| crystal | case | functional | workfunction [eV] | measured |
|---|---|---|---|---|
| bcc vanadium(0001) | t_film = 10.6 Å | DFT (r2SCAN) | 3.9 | V (bcc, Im-3m): work function = 4.3 eV (photoelectric emission) |